LDA on r2SCAN+rVV10 geometries gives a free-standing (111) film of 6 cation layers cut from polar orthorhombic (Pca21) ZrO2 (polar axis c, with 1 × (OH⁻ added on the positive face and H⁺ added on the negative face), doped with 1 La for Zr and 1 interstitial H per 46 Å² cell, dopants in the middle layers) (remark: not checked against measurements) a doping reaction energy (reactants: H₂O and hexagonal La₂O₃, by-product: monoclinic ZrO₂) of 0.001 eV per La.
r2SCAN on r2SCAN+rVV10 geometries gives an isolated slab with 6 metal-atom layers built from bulk ferroelectric Pca21 HfO₂ in the (010) orientation (polar along c, 2×1 lateral cell, bare faces, 2 La for Hf with 1 O vacancy per 53 Å², dopants in the innermost layers) (remark: not checked against measurements; includes the doped film's leaving its phase) an E_sol (from h-La₂O₃, releasing m-HfO₂) of -0.446 eV per La.
LDA on r2SCAN+rVV10 geometries predicts that an isolated slab with 6 metal-atom layers built from bulk ferroelectric Pca21 Hf₀.₅Zr₀.₅O₂ in the (010) orientation (polarization along c, Hf and Zr in alternating planes, 2×1 cell, clean surfaces, 2 La substituting for Hf and 1 O vacancy per 53 Å² cell, dopants in the central layers) (remark: not checked against measurements; the doped film is only metastable) has an E_sol (from h-La₂O₃, releasing m-HfO₂) of -0.101 eV per La and an absolute difference in vacuum-level step between the doped and undoped films of 0.60 eV.